First-principles data

## SnSi7 (space group R3), +3% biaxial strain in the (0001) plane
DFT-LDA results
atomic volume: 19.9 Å³/atom

## Ta2TiNi (space group P4mm, tetragonal)
DFT (PBEsol) results
atomic volume: 15.5 Å³/atom

## Ba2CuAgCd2S5 (space group Cm, monoclinic), +2.25% (001) biaxial strain
r2SCAN+D3(BJ)-ATM results
atomic volume: 23.9 Å³/atom

## CaZnO2 (space group P3121, trigonal)
DFT (PBEsol) results
atomic volume: 13.6 Å³/atom